Calculations on the lead tin telluride Pb3SnTe4 in Cmmm, no. 65 with PET-OMat-S (machine-learned potential) yield a G_Hill of 18.54 GPa, an isotropic Young's modulus in the Voigt–Reuss–Hill (VRH) scheme of 47.74 GPa, a polycrystalline Poisson's ratio ν (Hill average) of 0.288, a longitudinal acoustic velocity (polycrystalline average) of 2.890 km/s, a polycrystalline transverse sound velocity of 1.578 km/s and a ΘD (elastic) of 160.4 K.